Substitutional gold on the magnesium site in TiMgF6 (R-3) (1 in 4) was studied in LDA+U, where its total spin moment per cell equals 1 μB and its largest local magnetic moment (spin contribution) equals 0.636 μB.
The neutral oxygen self-interstitial in NiCO3 (R-3c) (40-atom cell) was studied in DFT (PBEsol) (remark: not the ground state), where its total spin moment per cell equals 16 μB and its largest local magnetic moment (spin contribution) equals 1.592 μB.
Substitutional phosphorus on the oxygen site in GaLaOS2 (Pbcm) (1 in 8) was studied in r2SCAN+D3(BJ), where its total spin moment per cell equals 1 μB and its largest local magnetic moment (spin contribution) equals 0.329 μB.
Substitutional manganese on the rhodium site in RhScSr3O6 (R-3c) (1 in 4) was studied in r2SCAN+rVV10, where its total spin moment per cell equals 4 μB and its largest local magnetic moment (spin contribution) equals 3.400 μB.
Within TM, a neutral mercury monovacancy in HgCd2O3 (Cm) (30-atom cell) (remark: doubtful: the moment doesn't fit the electron count, so bands are partly filled on this k-mesh) is found to have a total spin moment per cell of 1.807 μB and a largest local magnetic moment (spin contribution) of 0.205 μB.
A neutral manganese monovacancy (site 1 of 3) in Mn5O8 (R-3m) (26-atom cell) was studied in HSEsol, where its total spin moment per cell equals 31 μB and its largest local magnetic moment (spin contribution) equals 4.189 μB.
Substitutional bismuth on the tin site in ordered Sn0.125Ge0.25Si0.625 (P-42m) (1 in 4) was studied in mBEEF (remark: doubtful), where its total spin moment per cell equals 0.399 μB and its largest local magnetic moment (spin contribution) equals 0.008 μB.
Within DFT (PBEsol), substitutional cadmium on the antimony site (8-fold site) in MnYbSb2 (P4/nmm) (1 in 16) (remark: doubtful; 4f moments left out) is found to have a total spin moment per cell of 0.307 μB and a largest local magnetic moment (spin contribution) of 3.333 μB.